Q: What does mBJ give for MgHgZnS3 [P3m1, no. 156]?
A: The harmonic mean of the directional hole effective masses is 0.670 m₀.

Task: estimate the PBEsol result for Rb2LiAuH6 [I4/mmm, no. 139].
Answer: harmonic mean of the directional hole effective masses 0.765 m₀, Hill shear modulus 11.87 GPa, Young's modulus (Voigt–Reuss–Hill average) 28.51 GPa, C11 33.09 GPa and C12 5.61 GPa

Task: estimate the LDA result for SrPbCl6 [R-3m, no. 166] (cell parameters taken from SrPtCl6) (remark: doubtful).
Answer: harmonic mean of the directional hole effective masses 0.583 m₀

Task: estimate the r2SCAN result for Sr3V2O8 [R-3m] (+1.5% uniaxial strain along [1-100]) (remark: doubtful).
Answer: harmonic mean of the directional hole effective masses 2.129 m₀

Task: estimate the r2SCAN result for La3CuPbS7 [P6_3, no. 173].
Answer: harmonic mean of the directional hole effective masses 1.327 m₀

Q: What does r2SCAN give for Ba2La2ZnW2O12 [R-3, no. 148]?
A: The harmonic mean of the directional hole effective masses is 2.692 m₀.

Task: estimate the optB88-vdW result for Ba2AlO3Br [P4/nmm, no. 129].
Answer: harmonic mean of the directional hole effective masses 1.532 m₀

Task: estimate the vdW-DF-cx result for Sr2TeBr2 [R-3m].
Answer: harmonic mean of the directional hole effective masses 0.670 m₀, Hill shear modulus 12.59 GPa, Young's modulus (Voigt–Reuss–Hill average) 32.42 GPa, C11 50.12 GPa and C12 16.38 GPa

Q: What does PBEsol give for Zn5CdS2Se4 [P1, no. 1]?
A: The harmonic mean of the directional hole effective masses is 0.252 m₀.

Q: What does LDA give for ordered In0.2Al0.8P0.4As0.6 [Imm2, no. 44] (cell parameters taken from InGa4P2As3)?
A: The harmonic mean of the directional hole effective masses is 0.369 m₀.

Task: estimate the sX-LDA result for Cs2NiBrCl5 [I4mm, no. 107] ((001) in-plane biaxial strain of +2.4%, no out-of-plane cell relaxation) (remark: doubtful).
Answer: harmonic mean of the directional hole effective masses 2.191 m₀

Q: What does r2SCAN give for PbSO3 [P2_1/m, no. 11] (applied [010]–[100] shear of +2.4%)?
A: The harmonic mean of the directional hole effective masses is 2.358 m₀, the strain energy per atom is 0.711 meV/atom and the shear stress is 0.657 GPa.

Task: estimate the rVV10 result for C30H18 [P2_1/c, no. 14] (at p = 4 GPa) (remark: doubtful).
Answer: harmonic mean of the directional hole effective masses 0.884 m₀

Task: estimate the WC result for ZrO2 [P42/nmc] (+2.25% shear strain between [001] and [110]) (remark: doubtful).
Answer: harmonic mean of the directional hole effective masses 1.568 m₀

Task: estimate the LDA result for Y3In2N5 [Immm, no. 71] (remark: doubtful).
Answer: harmonic mean of the directional hole effective masses 0.420 m₀

Q: What does AM05 give for CaO [Pm-3m] (at 2 GPa)?
A: The harmonic mean of the directional hole effective masses is 0.696 m₀.